Calculated properties

Si(111), with one H on each top Si atom, etch step (*Si)GeCl3 + Cl(g) → *Si• + GeCl4(g) (Cl• breaking the last Ge-Si back bond, from the Ge side), 1.15 nm² cell / RPBE//r²SCAN+rVV10 (remark: r2SCAN+rVV10 missed its lab check on barriers; semilocal DFT tends to lower or remove radicals' barriers) / barrier height measured from the adsorbed state: 0.28 eV
TeO₂ with an amorphous structure, reaction Te-O + H2O → Te-OH + H-O of one molecule with one Te-O bond, for one representative 2.13 Å Te–O bond, attacked Te coordinated by 4 O, leaving O by 2 Te, Te–O–Te angle 132° / r²SCAN+rVV10 (remark: a learned potential made the glass; other bonds change too) / zero-point correction ΔE_ZPE for the intact molecule adjacent to the bond before reaction (vs. isolated molecule and pristine glass): 0.10 eV / reaction-energy zero-point correction ΔZPE (free gas and pristine glass as reference): 0.07 eV
a Ga dangling bond (backed by three N) near the interface of Si3N4 on the polar faces of Al0.25Ga0.75N, 0.6 Å into the Al0.25Ga0.75N from interface 1, the metal face, (0001), of Al0.25Ga0.75N against Si3N4, total charge 0, reaction: Ga-H → bare Ga + H on a nearby anion / HSE (remark: one path at one site in one model; a route with other bond changes is lower; not checked against measurements) / forward activation energy: 2.63 eV
sinoite (Si₂N₂O), Cr_Si defect, charge -2, spin 2, about C1 symmetry, nucleus: Si with 1 O at 1.65 Å and 3 N at 1.65 to 1.76 Å, 3.22 Å from the atom with the most spin / DD-PBE0 on HSE06 geometries / Voronoi atomic spin population ρ: 0.009 electrons
Zr₂Al₂O₇ with an amorphous structure, reaction Zr-O + NH3 → Zr-NH2 + H-O of one molecule with one Zr-O bond, for one 2.17 Å bond chosen for a low-energy transition state, attacked Zr bonded to 7 O, leaving O bonded to 1 Al and 2 Zr at 99° and 138° to that bond / r²SCAN+rVV10 (remark: this method missed its lab check on reaction energies; a learned potential made the glass; other bonds change too; the search is unsure in glasses with a metal; the attacked bond doesn't fully break) / change in Gibbs free energy on reaction at 1 bar per gaseous species and 25 °C: 1.25 eV / change in Gibbs free energy on reaction at 1 bar per gaseous species and 400 °C: 1.90 eV / change in Gibbs free energy on reaction at 1 bar per gaseous species and 900 °C: 2.71 eV
sixfold-coordinated site on the α-AlF₃ (011̄2) surface, ligand transfer F* + Al(C2H5)3 → C2H5* + AlF(C2H5)2, which hands C2H5 to a top Al atom (originally bonded to 6 F), surface area of 1.92 nm² per cell / transition-state theory on r²SCAN+rVV10 (remark: this method missed its lab check on barriers; a higher saddle may lie on the way; a lower path may exist; the products lie above the transition state) / log10 of the kinetic constant in s⁻¹ for the adsorbed molecule passing over the barrier at 150 °C: -2.7 / log10 of the kinetic constant in s⁻¹ for the adsorbed molecule passing over the barrier at 250 °C: 0.3 / log10 of the kinetic constant in s⁻¹ for the adsorbed molecule passing over the barrier at 350 °C: 2.3
metathesis reaction WBr₅ + AlCl₃ → WBr₄Cl + AlBrCl₂ in the gas phase / collision-limit rate theory on PBE0-D3(BJ)//ωB97X-D3(BJ) (remark: not checked against measurements; no saddle was found, and the real rate may be far lower; strong spin-orbit coupling is left out) / upper bound on log10(k_∞/cm³ molecule⁻¹ s⁻¹) at 100 °C: -9.8 / upper bound on log10(k_∞/cm³ molecule⁻¹ s⁻¹) at 200 °C: -9.8 / upper bound on log10(k_∞/cm³ molecule⁻¹ s⁻¹) at 300 °C: -9.7 / upper bound on log10(k_∞/cm³ molecule⁻¹ s⁻¹) at 400 °C: -9.7
the third transition state in the aqueous cleavage of the Si-O bond of SiF3-OAl(OH)3⁻ (a cluster model of a silicate of Al) by water (helped by H3PO4), 3 further explicit waters, etchant at 1 mol/L, associative path; at this point: Si-O forms / ωB97M-V/SMD//B3LYP-D4 / WBI of the Si–O bond to the leaving group: 0.50 / IAO-derived charge of the silicon center: 2.01 e / leaving-oxygen IAO charge: -0.87 e / bond order (Wiberg) of the nascent Si–O bond: 0.06
aminated (001) surface of monoclinic HfO₂ with 3.8 bridging NH₂ and 3.8 bridging OH groups per nm², N atom (bonded to 2 C and Hf; one of 3 alike) of intact adsorbed Hf(NMe2)4, θ = 0.95 nm⁻² / r²SCAN+rVV10 (remark: the surface is metastable, as it has a lower form; at best metastable, as a reacted form is lower) / smallest bonded N–C distance: 1.44 Å / longest N-C bond distance: 1.46 Å / r(N-Hf): 2.07 Å / vertical position with respect to the top non-H surface atom prior to adsorption: 3.1 Å
an O vacancy in amorphous In-Ga oxide (In:Ga = 1:2), mean over sites / DD-PBE0 + transition-state theory with r²SCAN prefactors (remark: a learned potential made the glass; not checked against measurements; leaves out hops that are too fast for the theory, which lowers the mean) / log10(rate/s⁻¹) at T = 100 °C, vacancy migration by the lowest-barrier single hop, charge +2: 2.3 / log10(rate/s⁻¹) at T = 250 °C, vacancy migration by the lowest-barrier single hop, charge +2: 5.2 / log10(rate/s⁻¹) at T = 400 °C, vacancy migration by the lowest-barrier single hop, charge +2: 6.9
product complex of the gas-phase silylation Cu(dmap)2 + Si2H6 → Cu(SiH3)(dmap) + SiH3OCH(CH2N(CH3)2)(CH3), doublet; dmap: 1-dimethylamino-2-propoxide / PBE0-D3(BJ)//ωB97X-D3(BJ) (remark: not checked against measurements) / H_rel (298 K, separated reactants as zero): -59.1 kJ mol⁻¹
gaseous FeCpEt(CO)2⁻, doublet, anion of: dicarbonyl(cyclopentadienyl)(ethyl)iron / ωB97X-D3(BJ) / Hirshfeld charge on Fe: 0.02 e / Hirshfeld charge of the cyclopentadienyl ligand: -0.36 e / q_Hirshfeld(Et): -0.27 e / algebraically smallest Hirshfeld charge of an individual carbon monoxide ligand: -0.20 e / most positive stockholder (Hirshfeld) charge on a single carbon monoxide ligand: -0.18 e / Hirshfeld spin population on the Fe atom: 0.84
the first transition state in the aqueous cleavage of the Si-O bond of Si(OSiH3)(OH)F-OSiH3 (a cluster model of SiO2) by F⁻ with NH4⁺, 3 further explicit waters, etchant at 1 mol/L, its parts already together, associative path; at this point: Si-F forms / ωB97M-V/SMD//B3LYP-D4 / WBI of the Si–O bond to the leaving group: 0.71 / IAO-derived charge of the silicon center: 1.95 e / leaving-oxygen IAO charge: -1.02 e / bond order (Wiberg) of the nascent Si–F bond: 0.21
initially bare Cu(111), then modified (added F: 9.1 per nm²), recoil ejection of F from the surface, kick along the outward normal to the F atom, which has 3 F-Cu bonds to the surface and is outermost, 0.66 nm² cell at 0 K / r²SCAN molecular dynamics (remark: not checked against measurements) / estimated outward kinetic energy of the ejected F atom after a recoil of 4.12 eV: 0.16 eV / estimated outward kinetic energy of the ejected F atom after a recoil of 5.585 eV: 1.67 eV
MgO (Fm-3m), B on Mg's site next to N on O's site, charge 0, atom: Mg with 5 O at 2.02 to 2.17 Å, 1 N at 2.12 Å and 1 B at 2.35 Å, 2.1 Å from the defect / HSE06 ΔSCF on r²SCAN geometries (remark: such values missed their lab check, which had only other elements; the frozen core may make Mg's shifts 10 to 20% too large) / Mg 2p core-level shift relative to the perfect crystal: -0.08 eV
Ge substituting for one Ti atom in the outermost layer of the Si/Ti-terminated C54-TiSi₂(131) surface, shortest axis a, longest axis c / RPBE on rescaled rev-vdW-DF2 geometries (remark: the same calculation in rev-vdW-DF2 missed its lab check on pure metals) / formation energy of substitutional Ge on the Ti site (referenced to the elemental solids): 1.19 eV / solute segregation energy (zero at the corresponding site 4.6 Å deep, negative where this site is more stable): -2.66 eV
wurtzite ZnO doped with Sc (12.5% of cation sites), charge-compensated by cation vacancies (6.25% of cation sites), stress-free, Zn₃₉Sc₆O₄₈ SQS supercell, one configuration, monodomain / r²SCAN+rVV10 (remark: not checked against measurements) / elastic modulus C11: 174 GPa / elastic modulus C12: 113 GPa / elastic modulus C13: 93 GPa / elastic modulus C33: 142 GPa / elastic modulus C44: 34 GPa
p(2×1)-O/Mo(110) (0.5 ML, threefold hollow), C atom (in C8H21N2Si; bonded to 3 H and C; one of 4 alike) of reacted SiH2(NEt2)2 (split into C8H21N2Si (on O) and H (on Mo)), θ = 0.55 nm⁻² / PBEsol ΔSCF on r²SCAN+rVV10 geometries (remark: its lab check passed, but had no case like this; other products may be lower; the hole is probably overscreened in this small cell) / C 1s core-level binding energy (CLBE, Fermi-level reference, aligned to one measured peak): 285.04 eV
ordered Ga₀.₈₇₅Al₀.₁₂₅As (F4̄3m, no. 216), Mo_Al defect, chemically ordered alloy / HSE (remark: a charge may not be stable) / emission bandwidth at room temperature for hole capture by a center of charge 0: 0.23 eV
AlSb (F4̄3m, no. 216), aluminum recoil atom, single 14.3 eV recoil event, 4 Sb nearest neighbours, 144-atom supercell at 0 K, initial velocity ~3° from [100] and 53° from the vector to one of those neighbours, aimed to miss the Sb atom 4.7 Å ahead by 2.0 Å / r²SCAN molecular dynamics / time to peak potential energy: 178.3 fs / displacement of the primary knock-on atom from its lattice site at maximum potential energy: 3.94 Å / minimum Al–Al distance reached in the cell: 2.06 Å / shortest Al-Sb interatomic distance in the supercell during the trajectory: 2.06 Å / minimum Sb–Sb distance reached in the cell: 3.20 Å
CpH adsorbed on Al-terminated D023-ZrAl3(110) / RPBE//rev-vdW-DF2 (remark: the same calculation in rev-vdW-DF2 missed its lab check) / E_ads (negative if bound): -0.38 eV / E_f (vs. CH₄(g), H₂(g)): 6.12 eV
Sn–O bond cleavage in Sn(OH)₃-OSn(OH)₃ (a cluster model of SnO₂) by aqueous NH₂OH attacking through its O atom, pathway with the entering group first bound to the metal, at 1 M etchant with 3 more explicit waters / ωB97M-V/C-PCM//B3LYP-D4 (remark: this method missed its lab check; includes the metal's uptake of water; the metal may hold too few waters; forms with a further bridge, which can be much lower, were left out) / ΔG‡(TS1) vs. separated reactants (Sn–O formation + H transfer, 25 °C): -89.3 kJ mol⁻¹ / G_rel of the intermediate after coordination of a new non-water ligand to the metal and before bond cleavage (25 °C, reference: separated reactants): -113.4 kJ mol⁻¹ / free energy of the second transition state (Sn–O bond breaking) relative to the isolated reactants at 25 °C: -74.9 kJ mol⁻¹ / G_rel of the product complex (25 °C, reference: infinitely separated reactants): -75.2 kJ mol⁻¹
amorphous In-Ga-Zn-O (In:Ga:Zn = 1:2:1), O atom (bonded to 2 In and 2 Ga; 2.37 Å from the defect) at an O vacancy with two H 2.2 and 4.7 Å away (charge +2; as one H on metal and a hydroxyl; the missing O was bonded to 2 In, 1 Ga and 1 Zn; the metals nearest to the vacant site are Zn at 2.0 Å, Ga at 2.1 Å, In at 2.5 Å, In at 2.9 Å and Ga at 3.2 Å) / r²SCAN (remark: not checked against measurements; a learned potential made the glass; without the cell's charged background, about 0.2 eV higher per unit of positive charge; with the core hole its sign may differ) / O 1s binding energy shift without final-state effects, relative to the O average in the defect-free film: 0.37 eV / ΔE_B(O 1s, initial state) with respect to the same site in the defect-free cell: 0.39 eV
HF₂⁻ attack on SiH₃-Br in water leading to Si–Br cleavage, 3 additional explicit water molecules, 1 M etchant, associative mechanism / r²SCAN-D4/SMD//B3LYP-D4 (remark: this method missed its lab check; rough, as its top isn't a saddle) / Gibbs free energy barrier at 25 °C (largest rise from the reactants or any preceding minimum): 24.0 kJ mol⁻¹ / decadic logarithm of the Eyring–Polanyi rate per bond in s⁻¹ at 25 °C with etchant at 1 mol dm⁻³: 8.6